## ordered Hf0.5Zr0.5Ta0.25Nb0.75Sn (space group C2)
r2SCAN results
energy of formation: -0.39 eV/atom